DFT results

Formula & Symmetry & Case & Method & Remark & Result \\
\hline
ordered Cd$_{0.25}$Zn$_{0.75}$S & No. 215 & neutral Zn on the Cd site, 32-atom cell & PBE & - & mean outward shift of the defect site's first shell of neighbours -0.154 Å; largest shift of a host atom 0.154 Å \\
rock-salt PbTe & Fm-3m & (001) surface, 9.7 Å film & LAK & doubtful: it includes the strain energy of another functional's geometry & surface energy 0.20 J/m2 \\
ordered PbZr$_{0.5}$Ti$_{0.5}$O$_{3}$ & No. 38 & - & PBEsol & - & lowest optical phonon at the zone centre (negative if imaginary) -48.90 cm⁻¹ \\
NiAs-type NiBi(10$\bar{1}$0) surface & - & 3.6 Å film & PBEsol & - & surface energy 0.79 J/m2 \\
InSbSTe$_{2}$ & No. 160 & - & PBE+D3(BJ) & doubtful: the cell is unstable against strain in DFT & elastic constant C11 67.74 GPa; elastic constant C12 44.13 GPa; elastic constant C13 26.55 GPa; elastic constant C33 38.02 GPa; elastic constant C44 -1.08 GPa \\
TiNiSi$_{4}$ & No. 166 & - & AM05 & - & density of states within about 0.4 eV of the Fermi level 0.342 states/eV per atom \\
V$_{2}$AlC MAX phase(11$\bar{2}$0) surface & No. 194 & 4.3 Å film & r²SCAN & - & work function 4.20 eV \\
BaPbHfZrO$_{6}$ & No. 47 & - & PBEsol & doubtful & hole mass (harmonic mean over directions) 1.633 m_e \\
Mg$_{5}$Au & No. 155 & Cu-on-Au substitution, 1 in 4 & r²SCAN & doubtful: it includes the strain energy of another functional's geometry & substitution energy 1.47 eV \\
Ir$_{2}$SbAsS$_{2}$(001) surface & No. 4 & 17.7 Å film & PBE0@PBE & - & calculated band gap 1.70 eV \\
InAl$_{2}$P$_{3}$ & No. 156 & Zn-on-Al substitution (site 1 of 2), 1 in 8 & PBEsol & - & substitution energy 1.30 eV \\
GaAlNP & No. 156 & neutral N interstitial, 36-atom cell, from the pure elements & PBE & doubtful: it includes the strain energy of another functional's geometry & defect formation energy 0.95 eV \\
Na$_{2}$HCl & No. 166 & - & HSE06@PBE & - & calculated band gap 5.10 eV \\
zinc-blende Si$_{0.5}$Ge$_{0.5}$(110) surface & No. 216 & 5.9 Å film, hydrogen-capped & PBE & - & surface energy relative to the bulk and H2 molecules 0.229 J/m² \\
Ga$_{3}$Al$_{2}$InN$_{6}$ & No. 157 & - & r2SCAN+rVV10 & - & longitudinal speed of sound in a polycrystal 7.804 km/s; transverse speed of sound in a polycrystal 4.401 km/s; elastic Debye temperature 644.6 K \\
SrBiS$_{2}$F & - & nanosheet & optB86b-vdW & - & electron affinity 4.48 eV \\